{"formula": "N on Te's site in free-standing monolayer 2H-WTe2", "xc": "HSE06", "remark": "such values missed their lab check", "(+1/0) level relative to the valence band maximum [eV]": -0.15, "(+1/0) level's depth below the conduction band minimum [eV]": 1.67, "(+1/0) charge transition level relative to the vacuum level [eV]": -5.14, "(0/−1) level relative to the valence band maximum [eV]": 0.63, "(0/−1) level's depth below the conduction band minimum [eV]": 0.89, "(0/-1) charge transition level relative to the vacuum level [eV]": -4.36}
{"formula": "molybdenite (MoS2)", "sg": "P63/mmc", "case": "Na-on-Mo substitution", "xc": "HSE06", "remark": "a lower state may be missing", "(−1/−2) level relative to the valence band maximum [eV]": 0.89, "(−1/−2) level's depth below the conduction band minimum [eV]": 0.55}
{"formula": "monoclinic HfO2", "sg": "P21/c", "case": "Tc on Hf's site, net spin 3 μB at charge 0 and 2 μB at charge -1", "xc": "HSE06", "(0/−1) level relative to the valence band maximum [eV]": 3.90, "(0/−1) level's depth below the conduction band minimum [eV]": 1.81}
{"formula": "ZnTe", "case": "Y-on-Zn substitution", "xc": "HSE06", "remark": "the carriers may be the host's own; spin-orbit coupling matters here, and is left out; this method missed its lab check", "(+1/−1) level relative to the valence band maximum [eV]": 2.13, "(+1/−1) level's depth below the conduction band minimum [eV]": 0.20}